CuCrS2 (R-3m): calculated and measured properties

### Lattice constant c
| source | value | notes |
|---|---|---|
| GGA-PBEsol | 20.29 Å | calculated |
| measured | 18.686 Å | rhombohedral |

### Lattice constant a
| source | value | notes |
|---|---|---|
| GGA-PBEsol | 3.467 Å | calculated |
| measured | 3.482 Å | rhombohedral |